Calculated properties

As measured, undoped AgAlO2 (β, cristobalite type) has a band gap of 2.95 eV. We ran HISS on Fe substituting for Al in AgAlO2 in P63/mmc (1 in 8) and found that its calculated maximum gap around the Fermi energy is 3.541 eV, its calculated HOMO-LUMO energy gap ΔE_HL is 3.541 eV, its total magnetic moment per cell is 5 Bohr magnetons and its maximum atom-resolved spin moment is 4.214 Bohr magnetons.
When a neutral C interstitial in Rh3Zn in P63/mmc (24-atom cell) is calculated with vdW-DF3-opt1, the DOS within ~0.4 eV of E_F is 1.041 states/eV per atom.
We ran r2SCAN meta-GGA on substitutional Cr on the Ta site in beta-TaNO in P21/c (1 in every 8 substituted) and found that its calculated HOMO-LUMO energy gap ΔE_HL is 0.269 eV.
When a (11-20)-oriented Ru2Co surface in P-6m2 (7.9 Å slab) is calculated with BLYP, the vacuum work function is 3.78 eV.